DFT results

- ZrSe2S6 in C2/m: r2SCAN+D3(BJ) mean distance from the Se site to its 6 nearest neighbours 2.512 Å
- Pb3CdSe4 in C2/m: HSE06 mean distance from the Se site to its 6 nearest neighbours 3.030 Å